First-principles data

formula	space group	case	method	density of states within about 0.4 eV of the Fermi energy [states/eV per atom]
V2MoB6	P6/mmm	-	r²SCAN+SOC	0.385
NiAg8In5	Pm	neutral In vacancy (site 5 of 5), 28-atom cell	BEEF-vdW	0.365
Sc₃GaCN	P-3m1, #164	substitutional tungsten on the scandium site (WSc) (next to 3 C), 1 in 18	r²SCAN+SOC	0.365
MoPt₇	I4/mmm, #139	neutral platinum-site vacancy (VPt) (next to 12 Pt), 40-atom cell	LDA (VWN)	1.161
Y₅S₆	C2/m, #12	neutral hydrogen interstitial (Hᵢ), 33-atom cell	HSE06	0.276
W₂Mo₃AlN₆	P3m1, #156	neutral molybdenum-site vacancy (VMo) (site 3 of 3), 48-atom cell	r²SCAN+SOC	0.522
C15 LaAl₂	-	neutral lanthanum-site vacancy (VLa), 24-atom cell	optB88-vdW	0.570
Mg₃Y₃RhPd₂	P31m, #157	neutral native magnesium interstitial (Mgᵢ), 27-atom cell	PBEsol	0.685